compound & symmetry & method & result \\
\hline
Pt5Si & C2/m & r2SCAN & reflectance at 450 nm 55 %; reflectance at 550 nm 62 %; reflectance at 633 nm 65 %; reflectance at 650 nm 66 % \\
C₄H₁₄Cl₂N₂O & C2/c & r2SCAN+rVV10 & formation energy per atom -0.46 eV per atom \\
Li₃NiAl₂O₆ & P1̄ & r2SCAN+U & magnetization M 0.00 μB per atom \\
Pd₂Zn₂In & P4/mbm & r2SCAN & imaginary dielectric function ε2 (interband only) at 0.5 eV 62; imaginary dielectric function ε2 (interband only) at 0.75 eV 19; imaginary dielectric function ε2 (interband only) at 1 eV 9.1; imaginary dielectric function ε2 (interband only) at 1.25 eV 7.0; imaginary dielectric function ε2 (interband only) at 1.5 eV 11; imaginary dielectric function ε2 (interband only) at 2 eV 17 \\
Sr₂BiZrO₆ & P2₁/c & r2SCAN & magnitude of the Bi quadrupole coupling constant 36.5 MHz; highest-frequency Bi NQR line 5.61 MHz; principal EFG component Vzz at the Zr site 1.38 ×10²¹ V/m²; zirconium electric field gradient (EFG) asymmetry parameter 0.49; magnitude of the Zr quadrupole coupling constant 5.89 MHz; highest-frequency Zr NQR line 1.69 MHz \\
CsRbCoBr4 & P21/m & r2SCAN+U+rVV10 & formation energy per atom -1.49 eV per atom \\
Rb₃InO₃ & C2/m & r2SCAN & volume 22.1 A^3/atom \\
Ca₅Pd & Pnma & r2SCAN & dNN(Ca–Pd) 2.90 angstrom \\
Fe₃Ir & R3̄m & r2SCAN & site-resolved magnetic moment (Fe) 3.01 μB; site-resolved magnetic moment (Ir) 0.85 μB \\
NaSr₂BiO & P4/mmm & r2SCAN shifted to the HSE06 gap + spin-orbit coupling & theoretical absorption onset energy minus bandgap 0.13 eV; optical absorption edge at 10 μm⁻¹ (direct transitions only) 1.99 eV; direct optical absorption coefficient α at λ = 589 nm 13 per μm; ideal solar cell efficiency for a 0.5 μm thick absorber with direct absorption only 11.5 % \\
Mg₅GaSn₄ & P4/mmm & r2SCAN & volume 22.5 A^3/atom \\
SrRuZnP & P4/nmm & r2SCAN & imaginary dielectric function ε2 (interband only) at 0.5 eV 26; imaginary dielectric function ε2 (interband only) at 0.75 eV 16; imaginary dielectric function ε2 (interband only) at 1 eV 20; imaginary dielectric function ε2 (interband only) at 1.25 eV 24; imaginary dielectric function ε2 (interband only) at 1.5 eV 20; imaginary dielectric function ε2 (interband only) at 2 eV 13 \\
Li2Zn(CO3)2 & R-3 & r2SCAN shifted to the HSE06 gap & long-wavelength index of refraction 1.67; high-frequency relative permittivity 2.79; index of refraction at 589 nm 1.69; zero-frequency electronic birefringence Δn(0) 0.181; birefringence (λ = 589 nm) 0.190; Abbe number (νd) 63 \\
BaLaGa₄ & Immm & r2SCAN & average interband ε₂ between 800 and 2500 nm 27 \\
FrAs₄O₆At & P6/mmm & r2SCAN+rVV10 & dNN(As–O) 1.81 angstrom; dNN(Fr–O) 3.33 angstrom; dNN(As–At) 3.66 angstrom \\
olivine-type CaYGaO₄ & - & r2SCAN & electron effective mass 0.46 m_e \\
C8H6ClN3O2S4 & P-1 & r2SCAN+rVV10 shifted to the HSE06 gap & n (λ = 589 nm, E at 36° to a) 1.69; n at 589 nm along the indicatrix axis 40° from the crystallographic c axis 2.08; 589 nm refractive index along an indicatrix axis inclined at 23° to b 4.35 \\
ordered ScPtIn₁.₅Ga₀.₅ & Cm & r2SCAN & formation energy per atom -0.80 eV per atom \\
Y₃SiTe₂ & C2/c & r2SCAN+rVV10 & dNN(Y–Si) 2.87 angstrom; dNN(Y–Te) 3.04 angstrom \\
YRu₂ & P6₃/mmc & r2SCAN & imaginary dielectric function ε2 (interband only) at 3 eV 20; imaginary dielectric function ε2 (interband only) at 5 eV 7.3 \\
BaNiIn3 & I4mm & r2SCAN & lightness (L*) 77; CIELAB a* 2; color parameter b* 0.00; chroma C* 2 \\
Na₄GaCl₅ & C2/m & HSE06 & theoretical band gap 4.59 eV \\
FePt₃ & Cmmm & r2SCAN & elastic tensor component C44 107 GPa; elastic tensor component C55 62.6 GPa; elastic tensor component C66 112 GPa \\
Zr2Te & C2/m & r2SCAN+rVV10 & density of states at the Fermi level with spin-orbit coupling 0.56 per eV per atom \\